shorted metal-ferroelectric-metal structure of Pca2_1 Hf0.5Zr0.5O2(001) with O-terminated RuO2(100) as top and bottom electrodes, 8 cation planes thick, ordered alloy, rutile RuO2 strained to fit the film, abrupt single-domain model, polarization counted from cubic fluorite, with 1/2 O removed and 1/2 F added for each outermost cation at its top interface, polarized away from the top interface by r2SCAN+rVV10 (remark: not checked against measurements; sensitive to spin; sensitive to spin in the reference capacitor; the reference film became distorted at an interface) -> top-contact Schottky barrier for electrons minus that of the stoichiometric contact -0.56 eV
6-layer stack of WSe2 in AbA BcB AbA BcB CaC BcB stacking, stacking listed bottom to top, anions in uppercase by optB86b-vdW (remark: not checked against measurements) -> atom-averaged electrostatic potential of layer 2 minus that of layer 1 (counting from the bottom) -39.3 mV, atom-averaged electrostatic potential of layer 3 minus that of layer 2 (counting from the bottom) 47.9 mV, atom-averaged electrostatic potential of layer 4 minus that of layer 3 (counting from the bottom) -49.5 mV, atom-averaged electrostatic potential of layer 5 minus that of layer 4 (counting from the bottom) -49.1 mV, atom-averaged electrostatic potential of layer 6 minus that of layer 5 (counting from the bottom) 39.3 mV
GaN(10-10), with one NH2 on each top Ga and one H on each top N, reacted acetic acid (split into C2H3O2 (with no bond to the surface) and H (on N)), coverage 1.01 per nm² by r2SCAN on r2SCAN+rVV10 geometries (remark: other products may be lower) -> adsorption-induced vacuum level shift ΔE_vac (relative to the surface without adsorbate) 0.25 eV
α-cristobalite SiO2(101) surface with 4.9 single silanol groups per nm², gain peak (mostly the O-C stretch of CH2 bonded to C and O) in the infrared difference spectrum (after less before, reacting groups only, field normal to the surface, 20 cm-1 line width) of the step O-H* + SiMe3(OEt) → O-SiMe2(OEt)* + CH4, 1.6 nm² supercell by r2SCAN+rVV10 (remark: not checked against measurements; the product may have lower forms) -> increase in infrared intensity per cell (equivalent single line of the same height) 59 km/mol